[BEEF-vdW] cubic V2WFe (space group Fm-3m), neutral tungsten-site vacancy (v_W), supercell size: 32 atoms (remark: doubtful: the average over energy may be far from the value at the Fermi level itself, and can even change the other way): N(E) within ~0.4 eV of EF = 0.889 states/eV per atom
[HSE06+D3(BJ)] LaF2I (space group R-3m), neutral I vacancy, 32-atom cell, from the pure elements (remark: doubtful: it includes the strain energy of another functional's geometry): E_f = 4.34 eV
[DFT (r2SCAN)] (100) monoclinic Al6P5Sb surface (space group C2), d_slab = 17.7 Å: calculated minimum direct band gap = 1.137 eV
[hybrid DFT (HSE06)] monoclinic SnGeTe2 (space group C2), neutral antisite germanium on the tin sublattice (GeSn) (site 3 of 3), pure-element reservoirs, 36-atom supercell (remark: doubtful: it includes the strain energy of another functional's geometry): E_f = 0.52 eV
[DFT (r2SCAN)] HfSHBr, sheet (remark: doubtful): electron affinity χ = 4.14 eV
[hybrid DFT (HSE06)] Zr3GaN (space group Cmcm), C substituting for N, 1 in 6: N(E) within ~0.4 eV of EF = 0.436 states/eV per atom
[hybrid DFT (HSE06)] trigonal Sc2In3GaN6 (space group P3m1), germanium at the indium position (GeIn) (site 1 of 3), 1 in every 9 substituted: calculated maximum bandgap in the neighbourhood of the Fermi energy = 1.941 eV, calculated HOMO-LUMO gap = 0.000 eV
[HSE03] monoclinic NiNb2S4Se2 (space group C2/m), 2D sheet, 2 monolayers: N(E) within ~0.2 eV of EF = 0.150 states/eV per atom
[DFT (r2SCAN)] (110) monoclinic CoCr2Se4 surface (space group C2/m), d_slab = 3.4 Å: mean distance to the closest neighbouring atom = 2.400 Å, height difference between the highest and lowest nuclei in the film = 2.377 Å, shortest interatomic contact = 2.397 Å
[hybrid DFT (HSE06)] ZrSnSe4 (space group I-4), Ga substituting for Sn, 1 in 5: calculated maximum bandgap in the neighbourhood of the Fermi energy = 1.755 eV, calculated HOMO-LUMO gap = 0.000 eV
[DFT (r2SCAN)] (10-10) trigonal CsK2At3 surface (space group P-3m1), d_slab = 18.1 Å: surface energy γ = 0.26 J/m^2
[DFT (r2SCAN)] Ti3CrN4 (space group R-3m): net magnetic moment μ = 0.27 μ_B/atom
[DFT (r2SCAN)] tetragonal SrCuIn3 (space group I4mm), zinc at the copper position (ZnCu), 1 in every 5 substituted: N(E) within ~0.4 eV of EF = 0.364 states/eV per atom
[hybrid DFT (HSE06)] Mg5Y6Bi (space group Immm), neutral Bi-on-Mg antisite (site 1 of 3), 24-atom cell: N(E) within ~0.4 eV of EF = 0.545 states/eV per atom
[DFT (PBEsol)] Ca2MnN3 (space group P-1): a-axis lattice constant = 5.294 Å, b-axis length = 5.635 Å, unit-cell parameter c = 6.234 Å, mass density = 3.790 g/cc, mean distance to the closest neighbouring atom = 1.945 Å, shortest interatomic contact = 1.698 Å
[mBEEF] Ba3Pb2Nb4O15 (space group P3m1) (remark: doubtful: it includes the strain energy of another functional's geometry): formation energy per atom = -2.82 eV per atom